According to evGW0@PBEsol, Hg₂Be₄S₃Se₃ (space group P3m1, no. 156) has a calculated band gap Eg of 2.00 eV.